DFT results

When La2MgHfO6 (P21/c) is calculated with PBE, the crystal density is 7.12 g cm⁻³, the energy relative to the most stable decomposition products is 14 meV per atom and the energy of cohesion is 6.83 eV atom⁻¹.
We ran r2SCAN on NaFe2S3 (P21/m) and found that its crystal density is 2.84 g cm⁻³, its energy relative to the most stable decomposition products is -3 meV per atom and its energy of cohesion is 4.01 eV atom⁻¹.
We ran PBE on Nb5C4S (R3m) and found that its crystal density is 6.76 g cm⁻³, its energy relative to the most stable decomposition products is 48 meV per atom, its energy of cohesion is 7.58 eV atom⁻¹ and its total density of states (TDOS) at E_F is 0.25 per eV per atom.
When BeVO2 (P3m1) is calculated with r²SCAN+U, the crystal density is 4.39 g cm⁻³ and the energy relative to the most stable decomposition products is 230 meV per atom.
We ran r²SCAN+rVV10 on LiRaSeF (R-3m) and found that its crystal density is 5.60 g cm⁻³, its energy relative to the most stable decomposition products is 130 meV per atom and its energy of cohesion is 4.32 eV atom⁻¹.
We ran r²SCAN+rVV10 on Cs2BiInI6 (Fm-3m) and found that its crystal density is 4.67 g cm⁻³, its energy relative to the most stable decomposition products is 40 meV per atom and its energy of cohesion is 2.56 eV atom⁻¹.
When LuZrHgGa2 (Pmc21) is calculated with PBE, the crystal density is 9.84 g cm⁻³, the energy relative to the most stable decomposition products is 55 meV per atom, the energy of cohesion is 3.64 eV atom⁻¹ and the total density of states (TDOS) at E_F is 0.55 per eV per atom.
When ordered Cd0.5Zn0.5BeTe2 (I-42m) is calculated with r²SCAN+rVV10, the crystal density is 5.51 g cm⁻³ and the energy of cohesion is 3.05 eV atom⁻¹.
When Ruddlesden-Popper SrLa2Al2O7 (I4/mmm) is calculated with r2SCAN, the crystal density is 6.10 g cm⁻³, the energy relative to the most stable decomposition products is 5 meV per atom and the energy of cohesion is 6.57 eV atom⁻¹.
We ran PBE on KYTe2 (R-3m) and found that its crystal density is 4.41 g cm⁻³ and its energy of cohesion is 3.89 eV atom⁻¹.
We ran r2SCAN on Pd3Cd (I4/mmm) (nonmagnetic calculation) and found that its crystal density is 11.29 g cm⁻³, its energy of cohesion is 3.64 eV atom⁻¹ and its total density of states (TDOS) at E_F is 0.542 per eV per atom.
When Cs2AgGdBr6 (Fm-3m) is calculated with PBEsol, the crystal density is 4.86 g cm⁻³.
When YAg3O (P4/nmm) is calculated with r2SCAN, the crystal density is 7.81 g cm⁻³, the energy relative to the most stable decomposition products is 47 meV per atom, the energy of cohesion is 4.43 eV atom⁻¹ and the total density of states (TDOS) at E_F is 0.23 per eV per atom.
When FeTiO3 (P-1) is calculated with r²SCAN+U, the crystal density is 4.74 g cm⁻³ and the energy relative to the most stable decomposition products is -25 meV per atom. Experimentally, FeTiO3 (ilmenite, R-3) has a density of 4.7 g/cm³ (from specific gravity).
When β-YDS (C2/m) is calculated with r2SCAN, the crystal density is 4.01 g cm⁻³, the energy relative to the most stable decomposition products is -23 meV per atom and the energy of cohesion is 6.91 eV atom⁻¹. As measured, it has a density of 4.05 g/cm³ (keiviite, monoclinic, thortveitite group).
We ran PBE on Cu3Sb4O6F6 (I23) and found that its crystal density is 5.24 g cm⁻³, its energy relative to the most stable decomposition products is 93 meV per atom, its energy of cohesion is 3.90 eV atom⁻¹ and its total density of states (TDOS) at E_F is 0.02 per eV per atom.
We ran PBEsol on Tl2PbO2 (R-3m) and found that its crystal density is 10.48 g cm⁻³ and its total density of states (TDOS) at E_F is 0.01 per eV per atom.
We ran r2SCAN on FePd2Au (P4/mmm) and found that its crystal density is 12.80 g cm⁻³, its energy relative to the most stable decomposition products is -21 meV per atom, its energy of cohesion is 4.23 eV atom⁻¹ and its total density of states (TDOS) at E_F is 0.38 per eV per atom.
When LiEuTi2O6 (R3) is calculated with r2SCAN, the crystal density is 4.79 g cm⁻³ and the energy of cohesion is 6.17 eV atom⁻¹.
We ran r²SCAN+U on Li3NiF6 (P1) and found that its crystal density is 3.39 g cm⁻³ and its energy relative to the most stable decomposition products is 12 meV per atom.
We ran r2SCAN on vanadium trioxide (V2O3) (Ibca) and found that its crystal density is 4.85 g cm⁻³, its energy relative to the most stable decomposition products is 20 meV per atom, its energy of cohesion is 6.20 eV atom⁻¹ and its total density of states (TDOS) at E_F is 0.35 per eV per atom. In the lab, V2O3 (R-3c) shows a cohesive energy of 6.21 eV per atom (heats of formation). In the lab, V2O3 (corundum, R-3c) shows a density of 4.87 g/cm³ (given as specific gravity).
We ran r2SCAN on Ra2YBiO6 (Fm-3m) and found that its crystal density is 8.57 g cm⁻³, its energy relative to the most stable decomposition products is -119 meV per atom and its energy of cohesion is 5.23 eV atom⁻¹.
When KScTi2O6 (Amm2) is calculated with r2SCAN, the crystal density is 3.28 g cm⁻³, the energy relative to the most stable decomposition products is 47 meV per atom and the energy of cohesion is 6.38 eV atom⁻¹.
When CaBiF7 (P21) is calculated with r2SCAN, the crystal density is 4.41 g cm⁻³, the energy relative to the most stable decomposition products is -31 meV per atom and the energy of cohesion is 3.91 eV atom⁻¹.